formula  symmetry  case  method  peak p-type ZT at 600 K with the lattice thermal conductivity scaled from 300 K
sodium monophosphide (NaP)  No. 19  -  derived from AMSET without the carriers' screening of phonons (r2SCAN's bands fitted to HSE06's, with spin-orbit coupling), and from the phonons' Boltzmann equation (r2SCAN)  0.263
As3 Ba3 O1 Ta1  No. 62  -  derived from AMSET without the carriers' screening of phonons (r2SCAN's bands fitted to HSE06's, with spin-orbit coupling), and from the phonons' Boltzmann equation (r2SCAN+rVV10)  0.123
InGa7As8  F-43m  -  derived from AMSET without the carriers' screening of phonons (r2SCAN's bands fitted to HSE06's, with spin-orbit coupling), and from the phonons' Boltzmann equation (r2SCAN)  0.162
Ba2YInSe5  Cmc21  -  derived from AMSET without the carriers' screening of phonons (r2SCAN's bands fitted to HSE06's, with spin-orbit coupling), and from the phonons' Boltzmann equation (r2SCAN)  0.158
Cu1 Ga1 Te4 Zn2  No. 121  -  derived from AMSET without the carriers' screening of phonons (r2SCAN's bands fitted to HSE06's, with spin-orbit coupling), and from the phonons' Boltzmann equation (r2SCAN)  0.186
S2 Sc2 Se1  No. 71  -  derived from AMSET without the carriers' screening of phonons (r2SCAN's bands fitted to HSE06's, with spin-orbit coupling), and from the phonons' Boltzmann equation (r2SCAN+rVV10)  0.105
Cu2 S2 Se2 Si1 Zn1  No. 1  temperature: 300  derived from AMSET without the carriers' screening of phonons (r2SCAN's bands fitted to HSE06's, with spin-orbit coupling), and from the phonons' Boltzmann equation (r2SCAN)  0.299
Al1 In1 Li2 Te4  No. 82  -  derived from AMSET without the carriers' screening of phonons (r2SCAN's bands fitted to HSE06's, with spin-orbit coupling), and from the phonons' Boltzmann equation (r2SCAN+rVV10)  0.265
Bi2Se2S  Pnma  -  derived from AMSET without the carriers' screening of phonons (r2SCAN's bands fitted to HSE06's, with spin-orbit coupling), and from the phonons' Boltzmann equation (r2SCAN+rVV10)  0.266
K1 Nb1 Se2  No. 194  -  derived from AMSET without the carriers' screening of phonons (r2SCAN's bands fitted to HSE06's, with spin-orbit coupling), and from the phonons' Boltzmann equation (r2SCAN+rVV10)  0.366
MgGeP2  I-42d  -  derived from AMSET without the carriers' screening of phonons (r2SCAN's bands fitted to HSE06's, with spin-orbit coupling), and from the phonons' Boltzmann equation (r2SCAN+rVV10)  0.102
Al4 Sb2 Se1 Sn1  No. 121  -  derived from AMSET without the carriers' screening of phonons (r2SCAN's bands fitted to HSE06's, with spin-orbit coupling), and from the phonons' Boltzmann equation (r2SCAN+rVV10)  0.195
ZnInAsSe  R3m  -  derived from AMSET without the carriers' screening of phonons (r2SCAN's bands fitted to HSE06's, with spin-orbit coupling), and from the phonons' Boltzmann equation (r2SCAN+rVV10)  0.119
chalcopyrite zinc tin diphosphide  -  -  derived from AMSET without the carriers' screening of phonons (r2SCAN's bands fitted to HSE06's, with spin-orbit coupling), and from the phonons' Boltzmann equation (r2SCAN+rVV10)  0.155
Ag1 Al1 Cd2 S4  No. 121  -  derived from AMSET without the carriers' screening of phonons (r2SCAN's bands fitted to HSE06's, with spin-orbit coupling), and from the phonons' Boltzmann equation (r2SCAN+rVV10)  0.54
NaNbSe2  P63/mmc  -  derived from AMSET without the carriers' screening of phonons (r2SCAN's bands fitted to HSE06's, with spin-orbit coupling), and from the phonons' Boltzmann equation (r2SCAN+rVV10)  0.322
I4 Na1 Sb1  No. 12  -  derived from AMSET without the carriers' screening of phonons (r2SCAN's bands fitted to HSE06's, with spin-orbit coupling), and from the phonons' Boltzmann equation (r2SCAN+rVV10)  0.218
silver orthosilicate (Ag4SiO4)  No. 86  -  derived from AMSET without the carriers' screening of phonons (r2SCAN's bands fitted to HSE06's, with spin-orbit coupling), and from the phonons' Boltzmann equation (r2SCAN)  0.439
zinc-blende gallium monoarsenide  No. 216  -  derived from AMSET without the carriers' screening of phonons (r2SCAN's bands fitted to HSE06's, with spin-orbit coupling), and from the phonons' Boltzmann equation (r2SCAN)  0.095
Ga4 Sb2 Se1 Si1  No. 121  -  derived from AMSET without the carriers' screening of phonons (r2SCAN's bands fitted to HSE06's, with spin-orbit coupling), and from the phonons' Boltzmann equation (r2SCAN+rVV10)  0.319
BeGeP2  I-42d  -  derived from AMSET without the carriers' screening of phonons (r2SCAN's bands fitted to HSE06's, with spin-orbit coupling), and from the phonons' Boltzmann equation (r2SCAN+rVV10)  0.106
Ag3 As2 Cs1 K2  No. 166  -  derived from AMSET without the carriers' screening of phonons (r2SCAN's bands fitted to HSE06's, with spin-orbit coupling), and from the phonons' Boltzmann equation (r2SCAN+rVV10)  0.482
S4 Sn3  No. 12  -  derived from AMSET without the carriers' screening of phonons (r2SCAN's bands fitted to HSE06's, with spin-orbit coupling), and from the phonons' Boltzmann equation (r2SCAN+rVV10)  0.403
lutetium sesquisulfide (Lu2S3)  No. 167  -  derived from AMSET without the carriers' screening of phonons (r2SCAN's bands fitted to HSE06's, with spin-orbit coupling), and from the phonons' Boltzmann equation (r2SCAN)  0.073
Be1 Hg1 Te2  No. 122  -  derived from AMSET without the carriers' screening of phonons (r2SCAN's bands fitted to HSE06's, with spin-orbit coupling), and from the phonons' Boltzmann equation (r2SCAN)  0.577
β-gallium oxide hydroxide  No. 31  -  derived from AMSET without the carriers' screening of phonons (r2SCAN's bands fitted to HSE06's, with spin-orbit coupling), and from the phonons' Boltzmann equation (r2SCAN+rVV10)  0.0259
ordered Ga0.5Al0.5Sb  No. 160  -  derived from AMSET without the carriers' screening of phonons (r2SCAN's bands fitted to HSE06's, with spin-orbit coupling), and from the phonons' Boltzmann equation (r2SCAN+rVV10)  0.138
sulvanite-type copper niobium selenide  -  -  derived from AMSET without the carriers' screening of phonons (r2SCAN's bands fitted to HSE06's, with spin-orbit coupling), and from the phonons' Boltzmann equation (r2SCAN+rVV10)  0.526
Al1 Cd1 Sb1 Te1  No. 160  -  derived from AMSET without the carriers' screening of phonons (r2SCAN's bands fitted to HSE06's, with spin-orbit coupling), and from the phonons' Boltzmann equation (r2SCAN+rVV10)  0.218
CuPt-ordered GaAs0.5P0.5  -  -  derived from AMSET without the carriers' screening of phonons (r2SCAN's bands fitted to HSE06's, with spin-orbit coupling), and from the phonons' Boltzmann equation (r2SCAN+rVV10)  0.081
Cu2InBSe4  I-4  -  derived from AMSET without the carriers' screening of phonons (r2SCAN's bands fitted to HSE06's, with spin-orbit coupling), and from the phonons' Boltzmann equation (r2SCAN)  0.539
Cd3 Se1 Te2  No. 9  temperature: 600, bands: hse06, carriers: holes, doping: 19  derived from AMSET without the carriers' screening of phonons (r2SCAN's bands fitted to HSE06's, with spin-orbit coupling), and from the phonons' Boltzmann equation (r2SCAN+rVV10)  0.326